{"compound": "InGaZnO4 (amorphous, low density, 5.53 g/cm³)", "system": "O atom (neighbours Ga at 1.90 Å (which has 4 O), Ga at 1.94 Å (5 O), Zn at 2.12 Å (5 O), In at 2.17 Å (6 O)), pristine, quenched model 5, 1 eV broadening, energies calibrated against the measured ZnO peak", "method": "r²SCAN with a full core hole", "remark": "such values missed their lab check; a learned potential made the glass", "O K-edge XANES onset energy at σ = 0.25 Mb [eV]": 532.58, "normalized first moment of the O K-edge XAS spectrum over 528–548 eV [eV]": 538.93, "photon energy of the 1st of 2 absorption maxima at the oxygen K edge [eV]": 534.4, "O K-edge XAS peak position (peak 2 of 2) [eV]": 541.7}